Formula; System; Functional; Remark; Result
an extra C atom in amorphous Ta50Si20N30; in one cell, at the highest saddle of the easiest endless path, with nearby atoms Si 1.91, Ta 2.11, Ta 2.15, Ta 2.33, Ta 2.53 Å away, without zero-point energy; PBEsol on rescaled r²SCAN geometries; "not checked against measurements; a cell of the glass isn't fully settled; the settled glass's own saddles weren't calculated, which makes the barrier unsure; for H in metallic glasses such barriers are mostly above the measured ones; a learned potential made the glass"; E_P per atom, from diamond 2.19 eV
reactant complex of the gas-phase protolysis YCp3 + CH3OH → Y(CH3O)Cp2 + CpH; singlet spin state; ωB97M-V//ωB97X-D3(BJ); not checked against measurements; enthalpy minus the summed enthalpies of the isolated reactants, all at 298 K -63.6 kJ mol⁻¹